First-principles data

Q: What does r2SCAN ΔSCF on r2SCAN+rVV10 geometries give for a C atom (in a molecule with no bond to the surface; bonded to 2 H and 2 C; one of 2 alike) of intact adsorbed tricarbonyl(1,3-cyclohexadiene)ruthenium on amorphous Al$_2$O$_3$ with 7.2 OH groups/nm² (coverage 0.90 × 10¹⁴ cm⁻²) (remark: its lab check passed, but had no case like this; one small patch, and a learned potential made the glass; the surface is metastable, as it has a lower form)?
A: The core-level C 1s binding energy (from the vacuum level of the adsorbate-free surface, calibrated to one measured line) is 289.96 eV.

Task: estimate the PBEsol ΔSCF on r2SCAN+rVV10 geometries result for a C atom (in C5H5FeO3; bonded to H, 2 C and Fe; one of 3 alike) of the adsorbed product of the step O-Fe(C5H5)* + O3 → O-Fe(C5H5O3)* (earlier: FeCp2 binds at O-H and loses Cp as CpH) on α-cristobalite SiO$_2$(101) with 4.9 Q³ silanols/nm² (coverage 0.61 × 10¹⁴ cm⁻²) (remark: its lab check passed, but had no case like this; the product may have lower forms; less sure, as electrons probably drifted into a level that the hole pulls down).
Answer: core-level C 1s binding energy (from the vacuum level of the adsorbate-free surface, calibrated to one measured line) 290.40 eV

Task: estimate the r2SCAN ΔSCF on r2SCAN+rVV10 geometries result for a C atom (bonded to O and Mo; one of 6 alike) of intact adsorbed Mo(CO)6 on amorphous HfO$_2$ surface at a coverage of 6.7 F atoms per nm² (coverage 0.84 × 10¹⁴ cm⁻²) (remark: its lab check passed, but had no case like this; one small patch, and a learned potential made the glass; the surface is metastable, as it has a lower form).
Answer: core-level C 1s binding energy (from the vacuum level of the adsorbate-free surface, calibrated to one measured line) 293.38 eV

Q: What does HSE06 ΔSCF on r2SCAN+rVV10 geometries give for a C atom (in CH3; bonded to 3 H, and to Ga of the surface; one of 2 alike) of reacted GaMe3 (split into CH3Ga (on Ga and N) and 2 × CH3 (on Ga)) on clean GaN(10$\bar{1}$0) surface (coverage 1.01 × 10¹⁴ cm⁻²) (remark: its lab check passed, but had no case like this; other products may be lower)?
A: The core-level C 1s binding energy (from the vacuum level of the adsorbate-free surface, calibrated to one measured line) is 288.36 eV.

Task: estimate the HSE06 ΔSCF on r2SCAN+rVV10 geometries result for a C atom (bonded to 3 H and C) of intact adsorbed Pt(MeCp)Me3 on hydroxylated ($\bar{1}$11) surface of monoclinic ZrO$_2$ with 4.5 bridging OH groups per nm² (coverage 0.75 × 10¹⁴ cm⁻²) (remark: its lab check passed, but had no case like this).
Answer: core-level C 1s binding energy (from the vacuum level of the adsorbate-free surface, calibrated to one measured line) 289.98 eV

Q: What does r2SCAN ΔSCF on r2SCAN+rVV10 geometries give for a C atom (bonded to 3 H and N; one of 8 alike) of intact adsorbed Zr(NMe2)4 on bare W(110) (coverage 0.88 per nm²) (remark: its lab check passed, but had no case like this; at best metastable, as a reacted form is lower)?
A: The core-level C 1s binding energy (from the Fermi level, calibrated to one measured line) is 285.55 eV.

Task: estimate the PBEsol ΔSCF on r2SCAN+rVV10 geometries result for a C atom (in C2H5; bonded to 3 H and C; one of 2 alike) of the adsorbed product of the step ZnEt* → Zn* + Et* (earlier: ZnEt2 dissociates at its bond to Et) on bare Ge(100), with buckled dimers (p(2×2)) (coverage 0.78 per nm²) (remark: its lab check passed, but had no case like this; the product may have lower forms).
Answer: core-level C 1s binding energy (from the vacuum level of the adsorbate-free surface, calibrated to one measured line) 289.43 eV

Task: estimate the PBEsol ΔSCF on r2SCAN+rVV10 geometries result for a C atom (bonded to 3 H and C; one of 12 alike) of intact adsorbed Hf(OtBu)4 on clean (0001) surface of ruthenium (coverage 0.63 × 10¹⁴ cm⁻²) (remark: its lab check passed, but had no case like this).
Answer: core-level C 1s binding energy (from the Fermi level, calibrated to one measured line) 284.33 eV

Task: estimate the r2SCAN ΔSCF on r2SCAN+rVV10 geometries result for a C atom (in C2H5Zn; bonded to 3 H and C) of the adsorbed product of the step ZnEt2 → ZnEt* + Et* on clean (0001) surface of cobalt (coverage 1.19 × 10¹⁴ cm⁻²) (remark: its lab check passed, but had no case like this; the product may have lower forms; the hole is probably overscreened in this small cell; a charge-transfer final state, so the main line may lie higher).
Answer: core-level C 1s binding energy (from the Fermi level, calibrated to one measured line) 284.56 eV

Q: What does PBEsol ΔSCF on r2SCAN+rVV10 geometries give for a C atom (bonded to 3 H and N; one of 2 alike) of intact adsorbed 1,3-dimethylimidazol-2-ylidene on anatase TiO$_2$(001) hydroxylated to 4.7 terminal OH groups/nm² (coverage 0.78 × 10¹⁴ cm⁻²) (remark: the real surface's full reconstruction is left out; at best metastable, as a reacted form is lower)?
A: The core-level C 1s binding energy (from the vacuum level of the adsorbate-free surface, calibrated to one measured line) is 291.31 eV.

Q: What does r2SCAN ΔSCF on r2SCAN+rVV10 geometries give for a C atom (in C3H10NOSn; bonded to 3 H and Sn) of the adsorbed product of the step O-SnMe(NMe2)2* + H2O → O-SnMe(NMe2)(OH)* + HNMe2 (earlier: SnMe(NMe2)3 binds at O-H and loses NMe2 as HNMe2) on hydroxylated (0001) slab of wurtzite ZnO (bridging OH: 5.6 nm⁻²) (coverage 0.92 × 10¹⁴ cm⁻²) (remark: its lab check passed, but had no case like this; the slab has an unscreened polarization field; the slab's own field lowers the top's lines by roughly 0.2 eV against the substrate's; the product may have lower forms)?
A: The core-level C 1s binding energy (from the vacuum level of the adsorbate-free surface, calibrated to one measured line) is 287.75 eV.

Q: What does PBEsol ΔSCF on r2SCAN+rVV10 geometries give for a C atom (bonded to 3 H and O; one of 2 alike) of intact adsorbed SiMe2(OMe)2 on clean (111) surface of copper (coverage 1.14 × 10¹⁴ cm⁻²) (remark: its lab check passed, but had no case like this; the hole is probably overscreened in this small cell)?
A: The core-level C 1s binding energy (from the Fermi level, calibrated to one measured line) is 286.54 eV.